DFT results

1. cubic AlGaNi2 [Fm-3m]: PBEsol average DOS within approximately ±0.2 eV of the Fermi level 0.424 states/eV per atom, Fermi velocity averaged over the Fermi surface 7.167 10⁵ m/s, arithmetic mean of the Voigt and Reuss shear moduli 61.84 GPa, VRH Young's modulus 166.0 GPa, C11 206.8 GPa, C12 159.7 GPa
2. tetragonal manganese monoboride (MnB) [I4_1/amd]: optB88-vdW average DOS within approximately ±0.2 eV of the Fermi level 0.708 states/eV per atom, spin polarization near the Fermi level 24.76 %, largest local spin magnetic moment μ_spin 1.706 μ_B
3. Ru3Pd3Al5Sn [Cmm2], -1% biaxial strain in the (001) plane: r2SCAN unit-cell edge length a 4.316 angstrom, cell length b 12.95 angstrom, cell parameter along the c axis 6.055 angstrom, ρ 8.595 g/cc, mean NN distance 2.577 angstrom, shortest Al–neighbor distance in the first coordination shell 2.534 angstrom
4. tetragonal Ge3Nb4 [I4/mmm]: PET-OMat-S (machine-learned potential) (remark: without LO-TO splitting) top zone-centre optical mode 241 cm^-1
5. tetragonal ClNiO3Sr2 [P4/nmm]: rMGGAC net magnetic moment μ 0.1 Bohr magnetons per atom
6. tetragonal LiRbSe [P4/nmm], +2.4% uniaxial deformation along [100]: GW (G0W0 from LDA) calculated smallest direct gap 3.748 eV
7. rhombohedral LaO6Sc3 [R-3]: HSE06 calculated band-gap energy 5.6 eV
8. tetragonal Li2S4Te [I-42m]: rev-vdW-DF2 (remark: doubtful: two programs disagree under rev-vdW-DF2) volume 24 Å3/atom